DFT results

Within PET-OMat-S (machine-learned potential), Pt2Cu2Al (I4/mmm) (remark: without LO-TO splitting) is found to have an ω_max(Γ) of 343 cm⁻¹.
Within HSE06, C15 NbCr2 (Fd-3m) (+1.6% uniaxial strain along [001]) (remark: without LO-TO splitting) is found to have an ω_max(Γ) of 415 cm⁻¹.
Within r²SCAN+D3(BJ), WVS3Se (P3m1) (+0.5% biaxial strain in the (0001) plane) is found to have a lowest ω_opt(Γ) (< 0 if imaginary) of 30.49 cm⁻¹.
Within LAK, hexagonal Sc₃Al₄Ge₂ (P6̄2m, no. 189) is found to have a calculated Eg of 0.00 eV.
Experimentally, PtS (cooperite, P42/mmc) at ambient pressure has a density of 10.2 g/cm³ (calculated from X-ray cell). Experimentally, PtS (cooperite, tetragonal, P42/mmc) at ambient pressure has a = 3.47, c = 6.11 Å. cooperite (platinum(II) sulfide) (at 3 gigapascals) was studied in r2SCAN, where its cell length a equals 3.460 Å, its unit-cell parameter c equals 6.109 Å, its density equals 10.32 g/cc, its ⟨dNN⟩ equals 2.308 Å, its d_min(Pt–first shell) equals 2.308 Å and its longest Pt bond length in the first coordination shell equals 2.308 Å.
orthorhombic Mg₃Cd₂ZnO₆ (Amm2, no. 38) was studied in rVV10, where its calculated lowest direct band-gap energy E_dir equals 1.275 eV.
Within MS1, Ru2Ni3Ag (P4/mmm) is found to have a V/N of 12.5 Å³/atom.
Within rev-vdW-DF2, rhombohedral Sc₂BiSe (R3̄m, no. 166) (fixed In₂BiSe cell) is found to have a lowest ω_opt(Γ) (< 0 if imaginary) of 76.97 cm⁻¹.